Simulation summary

Within r2SCAN+rVV10, C24H36N2O6S2 (space group P-1, No. 2) is found to have an average Bader volume of C of 9.9 Å³, an average Bader volume of H of 6.1 Å³, an average Bader volume of O of 17.7 Å³, an average Bader volume of N of 12.8 Å³ and an average Bader volume of S of 5.0 Å³. Within r2SCAN, Ti3Zr (space group Pmmn, No. 59) is found to have an average Bader volume of Zr of 21.4 Å³ and an average Bader volume of Ti of 18.0 Å³. Within r2SCAN, Ge3La2Pd2 (space group Cmcm, No. 63) is found to have an average Bader volume of La of 21.8 Å³, an average Bader volume of Pd of 19.8 Å³ and an average Bader volume of Ge of 21.7 Å³. K4BaGe3O9 (space group C2) was studied in r2SCAN, where its average Bader volume of K equals 20.3 Å³, its average Bader volume of Ba equals 24.4 Å³, its average Bader volume of Ge equals 8.4 Å³ and its average Bader volume of O equals 18.1 Å³. C9H8N2S5 (space group P-1) was studied in r2SCAN+rVV10, where its average Bader volume of C equals 9.5 Å³, its average Bader volume of H equals 5.8 Å³, its average Bader volume of N equals 22.8 Å³ and its average Bader volume of S equals 25.2 Å³. Within r2SCAN, MnPt14Ti (space group P4/mmm, No. 123) is found to have an average Bader volume of Ti of 8.6 Å³, an average Bader volume of Mn of 9.4 Å³ and an average Bader volume of Pt of 16.0 Å³. Within r2SCAN, AsGaMg (space group C2, No. 5) is found to have an average Bader volume of Mg of 7.0 Å³, an average Bader volume of Ga of 20.2 Å³ and an average Bader volume of As of 39.9 Å³. Within r2SCAN+rVV10, C16H10N4O2 (space group P-1, No. 2) is found to have an average Bader volume of C of 10.0 Å³, an average Bader volume of H of 6.4 Å³, an average Bader volume of O of 18.4 Å³ and an average Bader volume of N of 12.6 Å³. KP2Pa (space group R-3m, No. 166) was studied in r2SCAN+rVV10, where its average Bader volume of K equals 21.9 Å³, its average Bader volume of Pa equals 20.9 Å³ and its average Bader volume of P equals 33.5 Å³. OP2Sr4 (space group P2_1/m, No. 11) was studied in r2SCAN+rVV10, where its average Bader volume of Sr equals 21.8 Å³, its average Bader volume of P equals 46.5 Å³ and its average Bader volume of O equals 17.2 Å³. Within r2SCAN, Y2IrSn6 (space group Cmmm) is found to have an average Bader volume of Y of 17.4 Å³, an average Bader volume of Ir of 23.7 Å³ and an average Bader volume of Sn of 27.7 Å³. HgI6PaSn (space group P-31c, No. 163) was studied in r2SCAN+rVV10, where its average Bader volume of Hg equals 41.2 Å³, its average Bader volume of Pa equals 22.8 Å³, its average Bader volume of Sn equals 25.0 Å³ and its average Bader volume of I equals 52.5 Å³.